Simulation summary

Crystal; Symmetry; Case; Method; Remark; Result
amorphous Ga-Zn oxide (Ga:Zn = 2:1); -; O atom (neighbours Ga at 1.84 Å (which has 5 O), Zn at 1.90 Å (4 O), Zn at 1.93 Å (3 O)), defect-free, quenched sample 8, 1 eV broadening, energy scale calibrated to ZnO's measured peak; LAK with a full core hole on r2SCAN geometries; "not checked against measurements; a learned potential made the glass"; "X-ray absorption cross-section σ at O K-edge peak 1 of 2 0.65 Mb; O K-edge absorption cross section at the 2nd of 2 peaks 1.23 Mb"
wurtzite AlN; P6_3mc, No. 186; Ti substituting for Al complexed with Be substituting for Al, charge -1, spin 1/2, about Cs symmetry, nucleus: Al with 4 N at 1.87 to 1.92 Å, 3.26 Å from the atom with the most spin, mean of 2 alike; DD-PBE0 on HSE06 geometries; the isotropic part lacks core polarization; "²⁷Al Fermi contact coupling A_iso 11.0 MHz; ²⁷Al anisotropic hyperfine constant b (A∥ = a + 2b) 0.97 MHz"
ordered Hf0.5Zr0.5O2; P-1, No. 2; Pt substituting for Zr, alloy with ordered site occupancies, growth conditions best suited to forming the defect, μ_Pt − μ_Pt(elemental) = 0 eV, μ_Zr − μ_Zr(elemental) = -9.04 eV; r2SCAN with HSE06 band edges; "a lower state may be missing; not checked against measurements"; defect formation energy ΔH_D,q (q = +2, E_F = E_V) 0.15 eV
interstitial Ge near the interface of HfO2/SiO2 on Si0.75Ge0.25(001) strained to Si; -; 0.9 Å into the Si0.75Ge0.25 from interface 4, the lower (001) face of Si0.75Ge0.25 against SiO2, bonded to 3 O at charge +2, bonded to 2 Si at charge -1; HSE; "one site in one model; this method missed its lab check"; isotropic HFCC (73Ge) of the atom with the largest spin population, charge state -1 12.0 MHz
restructured a-Si3N4 with NH2 and NH; -; recoil ejection of Si(NH2) from the surface, Si(NH2) given 15.18 eV along the outward surface normal as one unit, bound by 3 Si-N bonds, Si 2.25 Å beneath the top atom, 1.16 nm² cell, T = 0 K, one MD run, leaving fragment counted as the kicked atoms and any ligands that stayed on them, without those that detached; r2SCAN molecular dynamics; a learned potential made the glass; "E_⊥ of the departing fragment at 132.42 fs 0.25 eV; E_⊥ of the departing fragment at 186.79 fs 0.32 eV"
Si(111), with one H on each top Si atom, then modified (added HF: 1.7 per nm²); -; recoil ejection of Si(SiH)F2 from the surface, kick along the outward normal to the group Si(SiH)F2 as a whole, which has 3 Si-Si bonds to the surface and whose Si lies 2.98 Å below the highest atom, 1.15 nm² cell at 0 K; r2SCAN+rVV10 on r2SCAN geometries; the same calculation in r2SCAN missed its lab check on differences between elements' cohesive energies; frozen-geometry removal energy E_rem of neutral Si(SiH)F2 7.41 eV
O vacancy close to the GaN(1-100)/SiO2 interface; -; d = 5.4 Å from interface 1 into a-SiO2, local coordination 2 × Si; r²SCAN; "one site in one model; the same calculation in HSE06 missed its lab check"; effective correlation energy U for defect charge q = +1 -1.23 eV
ordered Mg0.25Zn0.75Se; P-43m, No. 215; Ta substituting for Zn, chemically ordered alloy; r2SCAN with HSE06 band edges; "spin-orbit coupling matters here, and is left out; less sure for a partly filled d or f shell; the host's gap may be too narrow"; "(+2/+1) charge transition level above the VBM 1.12 eV; (+2/+1) charge transition level below the CBM 1.52 eV"
monoclinic HfO2; -; Fe substituting for Hf, Δμ_i = 0 for all elements, relative to the elemental phases; r2SCAN with HSE06 band edges; not checked against measurements; "formation energy with the Fermi level at midgap 7.05 eV; most stable charge state with the Fermi level at midgap -1 e"
the aqueous oxidation of the Ge-H bond of Ge(GeH3)(OH)2-H (a cluster model of germanium) by H2O2; -; 3 further explicit waters, etchant at 1 mol/L, multistep oxidation; PBE0-D3(BJ)/SMD//B3LYP-D4; "this method missed its lab check; ωB97M-V's barriers for Ge and SiGe are far above those from measured etch rates"; "Gibbs free energy of activation ΔG‡ at 25 °C for the greatest climb from the reactants or any previously reached minimum 132.6 kJ/mol; decadic logarithm of the Eyring–Polanyi rate per bond in s⁻¹ at 25 °C with etchant at 1 mol dm⁻³ -10.4"
amorphous oxide of In and Ga in the atomic ratio 1:2; -; Ga atom (bonded to 5 O at 1.87 to 2.05 Å), non-defective cell, melt-quench realization 7; r2SCAN with semicore states; "such values missed their lab check; a learned potential made the glass"; NQCC C_Q for Ga-71 -7.8 MHz
electron-induced charge-separating dissociation of the isolated Fe(CO)3(THF) complex into Fe(CO)3⁻ and THF⁺, with the electron scattered; -; thf: tetrahydrofuran; r2SCAN-D4//ωB97X-D3(BJ); "not checked against measurements; a ground state's spin is unsure"; thermochemical threshold at 0 K 8.14 eV
TiN(111) with one monolayer of O continuing the lattice at the next N sites, every third O carrying H; -; band of the antisymmetric Ti-O stretch of O bonded to Mo and three Ti (one mode per cell) at the reacting site after the step O-H* + MoO2Cl2 → O-MoO2Cl* + HCl, slab model with a cell area of 0.9 nm²; rev-vdW-DF2; "such values missed their lab check in r2SCAN+rVV10; an idealized termination; the product may have lower forms"; vibrational frequency in the harmonic approximation 388 cm-1
alpha-Al2O3; R-3c, No. 167; F substituting for O complexed with F substituting for O, charge +1, spin 1/2, about C2 symmetry, nucleus: O with 4 Al at 1.86 to 2.03 Å, 1.86 Å from the atom with the most spin, mean of 2 alike; PBEsol on HSE06 geometries; this charge is never the stable one; "isotropic part of the ¹⁷O hyperfine tensor -70.2 MHz; anisotropic ¹⁷O hyperfine coupling constant b (A∥ = a + 2b) -3.90 MHz; nuclear quadrupole coupling constant of ¹⁷O 2.59 MHz; net spin within the atom's Voronoi cell 0.037 electrons"
Cu2O; Pn-3m; Zn on Cu's site next to Zn on Cu's site, in its lowest form at each charge; DD-r2SCAN; not checked against measurements; "lowest principal elastic dipole moment at charge 0 (positive sign: defect expands the lattice) 1.8 eV; intermediate principal elastic dipole component, charge 0 (sign convention: positive = expansive) 2.1 eV; largest eigenvalue of the defect force-dipole tensor at charge 0 (positive when the defect expands the lattice) 5.1 eV"
cleavage of the Si–N bond of the silicon nitride cluster model Si(OH)3-NH2 by H3PO4 in aqueous solution; -; no further explicit solvent waters, etchant at 1 M, associative pathway; LC-ωPBE-D3(BJ)/SMD//B3LYP-D4; "this method missed its lab check; ωB97M-V's Si-N barriers are far below those from measured etch rates"; "Gibbs free energy of activation ΔG‡ at 25 °C for the greatest climb from the reactants or any previously reached minimum 28.3 kJ/mol; decadic logarithm of the Eyring–Polanyi rate per bond in s⁻¹ at 25 °C with etchant at 1 mol dm⁻³ 7.8"